Computed values

With r2SCAN, we obtain for the (Mg_In + Zn_In) complex in bixbyite In2O3 (net charge 0, at the In lattice position having 6 O atoms 2.13 to 2.23 Å away) a q_Bader(O) for one atom 1.1 Å from the defect center of -1.35 e, a q_Bader(O) for one atom 2.0 Å from the defect center of -0.76 e, a q_Bader(O) for one atom 2.6 Å from the defect center of -1.34 e, a q_Bader(In) for one atom 2.7 Å from the defect center of 1.93 e, an O Bader charge (mean of 2 atoms, 2.8 Å from defect centre) of -1.27 e and a q_Bader(O) for one atom 3.0 Å from the defect center of -1.34 e.

Calculations on an O atom (bonded to H and C, and to Y of the surface) of intact adsorbed HCOOH on adsorbate-free Y2O3(111) in the bixbyite structure (θ = 0.52 nm⁻²) with r²SCAN on r²SCAN+rVV10 geometries (remark: at best metastable, as a reacted form is lower) yield a Bader atomic charge q(O) in the electronic ground state of -1.19 e, a final-state Bader charge of O, including the core-hole charge of -0.74 e and an increase in the adsorbate's Bader electron population with the core hole (an overestimate of the charge transfer) of 0.23.

Calculations on a surface O atom (bonded to 3 La, and to Al of the adsorbate; 0.7 Å below the adsorbate-free surface's top heavy atom) beside the adsorbed product of the step O-AlMe(OiPr)* + H2O → O-Al(OH)(OiPr)* + CH4 (earlier: AlMe2(OiPr) monomer binds at O-H and loses Me as CH4) on hydroxylated h-La2O3(0001) with 10.0 OH nm⁻² (θ = 0.83 nm⁻²) with r²SCAN on r²SCAN+rVV10 geometries (remark: one of several forms of this termination; the surface is metastable, as it has a lower form; the product may have lower forms; a little less sure, as it converged slowly) yield a final-state Bader charge of O, including the core-hole charge of -0.89 e.

With r2SCAN, we obtain for the (Sr_La + Sr_La) complex in rhombohedral LaAlO3 (charge 0, atom: O with 1 O at 1.54 Å, 1 Al at 1.85 Å, 1 Sr at 2.37 Å and 1 La at 2.43 Å, 2.4 Å from the defect) a ground-state q_Bader(O) of -0.83 e.

Calculations on Ge on Al's site next to Zr on Al's site in alpha-Al2O3 in R-3c (charge 0, atom: O with 2 Al at 1.78 Å and 1 Zr at 2.05 Å, 2.0 Å from the defect) with r2SCAN yield a ground-state q_Bader(O) of -1.54 e and a Bader charge difference Δq of O (defective minus pristine crystal) of 0.14 e.

Calculations on an O atom (bonded to H and O; donating an H bond to O) of intact adsorbed H2O2 on clean monoclinic HfO2(-111) surface (θ = 0.76 nm⁻²) with r²SCAN on r²SCAN+rVV10 geometries (remark: at best metastable, as a reacted form is lower; less sure, as electrons probably drifted into a level that the hole pulls down) yield a final-state Bader charge of O, including the core-hole charge of -0.38 e and an increase in the adsorbate's Bader electron population with the core hole (an overestimate of the charge transfer) of 0.35.

With r²SCAN on r²SCAN+rVV10 geometries, we obtain for a surface O atom (bonded to Si, and to V of the adsorbate; 0.3 Å below the adsorbate-free surface's top heavy atom) beside the adsorbed product of the step O-VCl3* + NH3 → O-VCl2(NH2)* + HCl (earlier: VCl4 binds at O-H and loses Cl as HCl) on (101) surface of α-cristobalite SiO2 with a single-silanol density of 4.9 nm⁻² (θ = 0.61 nm⁻²) (remark: the product may have lower forms) a Bader atomic charge q(O) in the electronic ground state of -1.33 e and a final-state Bader charge of O, including the core-hole charge of -0.81 e.

Calculations on an O atom (bonded to O and 3 Zr of the surface) of adsorbed atomic O on hydroxylated m-ZrO2(-111) at a bridging OH coverage of 4.5 nm⁻² (θ = 0.75 nm⁻²) with r²SCAN on r²SCAN+rVV10 geometries (remark: a bond of the surface opens; less sure, as electrons probably drifted into a level that the hole pulls down) yield a final-state Bader charge of O, including the core-hole charge of -0.44 e and an increase in the adsorbate's Bader electron population with the core hole (an overestimate of the charge transfer) of 0.70.

Calculations on the (P_Si + Y_Hf) complex in zircon-type HfSiO4 (q = -2) with r2SCAN yield a partial charge q from Bader analysis of one O atom 3.0 Å away from the defect center, the higher in signed value of 2 types there of -1.44 e, a q_Bader(Si) for one atom 3.1 Å from the defect center of 3.13 e, a q_Bader(O) for one atom 3.1 Å from the defect center of -1.51 e, a q_Bader(O) for one atom 3.6 Å from the defect center of -1.51 e, a q_Bader(Hf) for one atom 3.7 Å from the defect center of 2.72 e and a q_Bader(O) for one atom 3.9 Å from the defect center of -1.46 e.

Calculations on Au_Mg in periclase (MgO) (q = +3) with r2SCAN yield an O Bader charge (mean of 6 atoms, 2.0 Å from defect centre) of -1.28 e and a Mg Bader charge (mean of 9 atoms, 3.1 Å from defect centre) of 1.67 e.

With r²SCAN on r²SCAN+rVV10 geometries, we obtain for an O atom (in C4H11O3Ti; bonded to H and Ti; accepting an H bond from O, donating an H bond to O) of the adsorbed product of the step O-Ti(OEt)3* + H2O → O-Ti(OH)(OEt)2* + EtOH (earlier: Ti(OEt)4 monomer binds at O-H and loses OEt as EtOH) on hydroxyl-covered anatase TiO2(001) with a terminal OH density of 4.7 × 10¹⁴ cm⁻² (θ = 0.78 nm⁻²) (remark: the real surface's full reconstruction is left out; the product may have lower forms) a Bader atomic charge q(O) in the electronic ground state of -1.24 e, a final-state Bader charge of O, including the core-hole charge of -0.77 e and an increase in the adsorbate's Bader electron population with the core hole (an overestimate of the charge transfer) of 0.25.

Calculations on an O atom (bonded to H and C, and to Al of the surface; donating an H bond to F) of intact adsorbed MeOH on AlN(0001), with three F for every four top Al atoms (coverage 1.00 per nm²) with r²SCAN on r²SCAN+rVV10 geometries (remark: the slab has an unscreened polarization field; a bond of the surface opens) yield a Bader atomic charge q(O) in the electronic ground state of -1.37 e, a final-state Bader charge of O, including the core-hole charge of -0.85 e and an increase in the adsorbate's Bader electron population with the core hole (an overestimate of the charge transfer) of 0.16.